Computed values

Formula & Symmetry & Functional & Result \\
\hline
Rb2CuMgCl5 & Cmc2_1, #36 & r²SCAN+rVV10 & electric field gradient V_zz at Cu 7.75 ×10²¹ V/m²; asymmetry parameter of the electric field gradient at Cu 0.27; Cu quadrupolar coupling magnitude 41.2 MHz; highest nuclear quadrupole resonance frequency of copper 20.9 MHz; electric field gradient V_zz at Mg -0.97 ×10²¹ V/m²; asymmetry parameter of the electric field gradient at Mg 0.71 \\
K2Sn(OH)6 & R-3 & r2SCAN & electric field gradient V_zz at K -0.79 ×10²¹ V/m²; asymmetry parameter of the electric field gradient at K 0.00; K quadrupolar coupling magnitude 1.16 MHz; highest nuclear quadrupole resonance frequency of potassium 0.579 MHz; electric field gradient V_zz at Sn -2.20 ×10²¹ V/m²; asymmetry parameter of the electric field gradient at Sn 0.00 \\
MgHf2Pd9 & P4/mmm, #123 & r2SCAN & electric field gradient V_zz at Mg 0.18 ×10²¹ V/m²; asymmetry parameter of the electric field gradient at Mg 0.00; Mg quadrupolar coupling magnitude 0.887 MHz; highest nuclear quadrupole resonance frequency of magnesium 0.266 MHz \\
Ca2LaCu2Zn2Si4 & Immm, #71 & r2SCAN & electric field gradient V_zz at Ca -0.81 ×10²¹ V/m²; asymmetry parameter of the electric field gradient at Ca 0.50; Ca quadrupolar coupling magnitude 0.804 MHz; highest nuclear quadrupole resonance frequency of calcium 0.168 MHz; electric field gradient V_zz at La 5.54 ×10²¹ V/m²; asymmetry parameter of the electric field gradient at La 0.63 \\
AgHgPuO5 & C2/c & r2SCAN & electric field gradient V_zz at Ag -10.6 ×10²¹ V/m²; asymmetry parameter of the electric field gradient at Ag 0.80 \\
CaAlTeO6 & P-31c, #163 & r2SCAN & electric field gradient V_zz at Ca -1.39 ×10²¹ V/m²; asymmetry parameter of the electric field gradient at Ca 0.00; Ca quadrupolar coupling magnitude 1.37 MHz; highest nuclear quadrupole resonance frequency of calcium 0.295 MHz; electric field gradient V_zz at Al 0.69 ×10²¹ V/m²; asymmetry parameter of the electric field gradient at Al 0.00 \\
BaCuZnGa & R3m & r2SCAN & electric field gradient V_zz at Ba -16.9 ×10²¹ V/m²; asymmetry parameter of the electric field gradient at Ba 0.00; Ba quadrupolar coupling magnitude 96.4 MHz; highest nuclear quadrupole resonance frequency of barium 48.2 MHz; electric field gradient V_zz at Cu 6.43 ×10²¹ V/m²; asymmetry parameter of the electric field gradient at Cu 0.00 \\
BaAg2In4 & Cmmm, #65 & r2SCAN & electric field gradient V_zz at Ba 4.07 ×10²¹ V/m²; asymmetry parameter of the electric field gradient at Ba 0.06; Ba quadrupolar coupling magnitude 23.3 MHz; highest nuclear quadrupole resonance frequency of barium 11.6 MHz; electric field gradient V_zz at Ag -3.54 ×10²¹ V/m²; asymmetry parameter of the electric field gradient at Ag 0.24 \\
Sc2SiS & Cmcm, #63 & r2SCAN & electric field gradient V_zz at Si -2.76 ×10²¹ V/m²; asymmetry parameter of the electric field gradient at Si 0.15; electric field gradient V_zz at S -1.28 ×10²¹ V/m²; asymmetry parameter of the electric field gradient at S 0.33; S quadrupolar coupling magnitude 2.14 MHz; highest nuclear quadrupole resonance frequency of sulfur 1.09 MHz \\
CaRhGe3 & I4mm, #107 & r2SCAN & electric field gradient V_zz at Ca 0.64 ×10²¹ V/m²; asymmetry parameter of the electric field gradient at Ca 0.00; Ca quadrupolar coupling magnitude 0.629 MHz; highest nuclear quadrupole resonance frequency of calcium 0.135 MHz; electric field gradient V_zz at Rh -1.14 ×10²¹ V/m²; asymmetry parameter of the electric field gradient at Rh 0.00 \\
NaCaCeBr6 & P-31c & r²SCAN+U & electric field gradient V_zz at Na 0.045 ×10²¹ V/m²; asymmetry parameter of the electric field gradient at Na 0.00; Na quadrupolar coupling magnitude 0.112 MHz; highest nuclear quadrupole resonance frequency of sodium 0.056 MHz; electric field gradient V_zz at Ca 0.29 ×10²¹ V/m²; asymmetry parameter of the electric field gradient at Ca 0.00 \\
La2Au3Al & Pmm2, #25 & r2SCAN & electric field gradient V_zz at Al 3.84 ×10²¹ V/m²; asymmetry parameter of the electric field gradient at Al 0.15; Al quadrupolar coupling magnitude 13.6 MHz; highest nuclear quadrupole resonance frequency of aluminum 4.06 MHz \\
divanadium nitride & Pbcn, #60 & r2SCAN & electric field gradient V_zz at V -2.79 ×10²¹ V/m²; asymmetry parameter of the electric field gradient at V 0.36; V quadrupolar coupling magnitude 3.51 MHz; highest nuclear quadrupole resonance frequency of vanadium 0.741 MHz; electric field gradient V_zz at N -0.19 ×10²¹ V/m²; asymmetry parameter of the electric field gradient at N 0.62 \\
PdH2S4O14 & P21/c & r²SCAN+rVV10 & electric field gradient V_zz at H 2.58 ×10²¹ V/m²; asymmetry parameter of the electric field gradient at H 0.16; H quadrupolar coupling magnitude 0.178 MHz; highest nuclear quadrupole resonance frequency of hydrogen 0.141 MHz \\
Y2Zn2Te & P-6m2, #187 & r2SCAN & electric field gradient V_zz at Y -2.43 ×10²¹ V/m²; asymmetry parameter of the electric field gradient at Y 0.00; electric field gradient V_zz at Te 4.63 ×10²¹ V/m²; asymmetry parameter of the electric field gradient at Te 0.00 \\
V5Mo4Co & P4/mmm & r2SCAN & electric field gradient V_zz at Co -3.12 ×10²¹ V/m²; asymmetry parameter of the electric field gradient at Co 0.00; Co quadrupolar coupling magnitude 31.6 MHz; highest nuclear quadrupole resonance frequency of cobalt 6.78 MHz \\
Rh2IrZn8 & Immm & r2SCAN & electric field gradient V_zz at Rh 7.11 ×10²¹ V/m²; asymmetry parameter of the electric field gradient at Rh 0.80 \\
KSrCuBr4 & P2_1/m, #11 & r²SCAN+rVV10 & electric field gradient V_zz at K -0.82 ×10²¹ V/m²; asymmetry parameter of the electric field gradient at K 0.39; K quadrupolar coupling magnitude 1.19 MHz; highest nuclear quadrupole resonance frequency of potassium 0.611 MHz; electric field gradient V_zz at Sr 4.50 ×10²¹ V/m²; asymmetry parameter of the electric field gradient at Sr 0.60 \\
YMnCoP2 & I-4m2, #119 & r2SCAN & electric field gradient V_zz at Y -2.66 ×10²¹ V/m²; asymmetry parameter of the electric field gradient at Y 0.00; electric field gradient V_zz at Mn -0.73 ×10²¹ V/m²; asymmetry parameter of the electric field gradient at Mn 0.00; Mn quadrupolar coupling magnitude 5.81 MHz; highest nuclear quadrupole resonance frequency of manganese 1.74 MHz \\
Ru5Ga4Ge & P4/mmm, #123 & r2SCAN & electric field gradient V_zz at Ge -0.81 ×10²¹ V/m²; asymmetry parameter of the electric field gradient at Ge 0.00; Ge quadrupolar coupling magnitude 3.82 MHz; highest nuclear quadrupole resonance frequency of germanium 0.636 MHz \\
Mn2Ni5Sn & Pbam, #55 & r2SCAN & electric field gradient V_zz at Mn -1.46 ×10²¹ V/m²; asymmetry parameter of the electric field gradient at Mn 0.17; Mn quadrupolar coupling magnitude 11.7 MHz; highest nuclear quadrupole resonance frequency of manganese 3.49 MHz; electric field gradient V_zz at Sn -1.69 ×10²¹ V/m²; asymmetry parameter of the electric field gradient at Sn 0.32 \\
C5H5ClCuN2O3 & C2/c, #15 & r²SCAN+rVV10 & electric field gradient V_zz at Cu -12.8 ×10²¹ V/m²; asymmetry parameter of the electric field gradient at Cu 0.19; Cu quadrupolar coupling magnitude 68.2 MHz; highest nuclear quadrupole resonance frequency of copper 34.3 MHz; electric field gradient V_zz at Cl 14.1 ×10²¹ V/m²; asymmetry parameter of the electric field gradient at Cl 0.24 \\
Ba5(BO3)3F & Pnma & r2SCAN & electric field gradient V_zz at F -0.77 ×10²¹ V/m²; asymmetry parameter of the electric field gradient at F 0.94 \\
TlScTe2 & P6_3/mmc, #194 & r²SCAN+rVV10 & electric field gradient V_zz at Tl -6.65 ×10²¹ V/m²; asymmetry parameter of the electric field gradient at Tl 0.00; electric field gradient V_zz at Sc -0.47 ×10²¹ V/m²; asymmetry parameter of the electric field gradient at Sc 0.00; Sc quadrupolar coupling magnitude 2.49 MHz; highest nuclear quadrupole resonance frequency of scandium 0.534 MHz \\